Formula  Space group  Functional  Remark  Energy of formation [eV/atom]
CdNiCoMn  F-43m  SCAN  doubtful: it includes the strain energy of another functional's geometry  0.03
MoNi  P4/mmm  DFT (PBEsol)  -  0.00
Cd₃SSeTe  Imm2  DFT-LDA  -  -0.50
BiK₂Cs  Immm  DFT (PBEsol)  -  -0.40
Al₂Ga₂PSb₃  R3m  PET-MAD-S 1.6 (machine-learned potential)  -  -0.26
CuAlSe₂ (copper aluminum diselenide)  P4₂/m  PET-MAD-S 1.6 (machine-learned potential)  -  -0.63
Na4LiI5  R-3m  DFT (r2SCAN)  -  -1.57
Pd₆GeSi₂  P-62m  OFR2  -  -0.60
TaSi₃C₄  R3m  r²SCAN+rVV10  doubtful: it includes the strain energy of another functional's geometry  -0.15
Zn3PdAg  C2/c  BLYP  doubtful: it includes the strain energy of another functional's geometry  -0.13
WTaAl2  Cmmm  DFT (r2SCAN)  -  -0.09
RuTaLiGe  F-43m  RPA@r²SCAN  -  -0.43
Ga3BP3Sb  P3m1  hybrid DFT (HSE06)  -  -0.07
In₃Ir₂Ti₃  P-62m  DFT (PBEsol)  -  -0.55
SrYGa2  Amm2  optB88-vdW  doubtful: it includes the strain energy of another functional's geometry  -0.51
PdPtMgGe  Pmmm  MACE-MPA-0 (machine-learned potential)  -  -0.59
LiH₂PO₃S  Cm  DFT (r2SCAN)  -  -1.58
NbTl₂FrSe₂S₂  Fmm2  mBEEF  -  -0.91
ZnPtH6  R-3  SevenNet-l3i5 (machine-learned potential)  -  0.07
CdNa₂SbH  P4/mmm  hybrid DFT (HSE06)  doubtful: it includes the strain energy of another functional's geometry  -0.22
In3Al4Sb7  R3m  DFT (PBEsol)  -  -0.09
TaLu₃N₄  Cmmm  hybrid DFT (HSE06)  doubtful: it includes the strain energy of another functional's geometry  -1.67
CsGaS2-mC16  C2/c  MACE-MPA-0 (machine-learned potential)  -  -1.08
FeMnCa₄N₄  Cm  DFT (PBEsol)  not the ground state  -0.84